Simulation summary

crystal; system; theory; remark; result
the reaction MoO2I* → MoOI* + O* on Mo(110); -; harmonic transition-state theory on rev-vdW-DF2; "this method missed its lab check on barriers; the saddle has no imaginary mode on a rigid slab; an earlier saddle may be higher"; log10 kb (s⁻¹ per site, unit coverages) at 300 °C 6.7
surface reaction NiF(ads) → Ni(ads) + F(ads) on Ni/Si-terminated NiSi(111); -; harmonic transition-state theory on rev-vdW-DF2; "this method missed its lab check on barriers; no saddle was found on the path"; log10 kb (s⁻¹ per site, unit coverages) at 300 °C 4.5
AlHCl₂* → AlCl₂* + H* on Al/Co-terminated CoAl(110); -; harmonic transition-state theory on rev-vdW-DF2; this method missed its lab check on barriers; "log10 kb (s⁻¹ per site, unit coverages) at 300 °C 11.8; log10 of the probability of reaction per surface impingement from the gas at 300 °C 0.0"
AlFI₃* → AlI₃* + F* on Al/Rh-terminated RhAl(110); -; harmonic transition-state theory on optB88-vdW//rev-vdW-DF2; "the same calculation in rev-vdW-DF2 missed its lab check on barriers; only an estimate, as no saddle converged; further bonds break past the saddle"; log10 kb (s⁻¹ per site, unit coverages) at 300 °C 9.3
reaction Ru(tmm)(CO)3* → Ru(tmm)(CO)2* + CO* on Al-terminated RuAl(100); tmm: trimethylenemethane; harmonic transition-state theory on optB88-vdW//rev-vdW-DF2; "the same calculation in rev-vdW-DF2 missed its lab check on barriers; a bond is so stretched that an adsorbate may be little more than its pieces; DFT didn't follow the whole path"; log10 kb (s⁻¹ per site, unit coverages) at 300 °C -6.4
the reaction SiCl3OCH(CH3)2* → SiCl2OCH(CH3)2* + Cl* on Si/Ti-terminated C54-TiSi2(131) (axes a < b < c); -; harmonic transition-state theory on RPBE//rev-vdW-DF2; -; "log10 kb (s⁻¹ per site, unit coverages) at 300 °C -9.7; log10 of the probability of reaction per surface impingement from the gas at 300 °C -10.3"
reaction Zn(Me-amd)(C2H5)* → Zn(Me-amd)* + C2H5* on Cu(111); Me-amd: N,N'-dimethylacetamidinate; harmonic transition-state theory on r2SCAN+rVV10//rev-vdW-DF2; "the same calculation in rev-vdW-DF2 missed its lab check on barriers; only an estimate, as no saddle converged; a reactant or product has no intact minimum"; log10 kb (s⁻¹ per site, unit coverages) at 300 °C 9.3
rearrangement of the cyclic adsorbate CCCHCHCH to adsorbed CHCHCHCC on the silicon-terminated (011) facet of PtSi in the b < a < c setting; -; harmonic transition-state theory on RPBE//rev-vdW-DF2; the surface itself rearranges; base-10 logarithm of the reverse reaction rate constant in s⁻¹ at 300 °C -0.6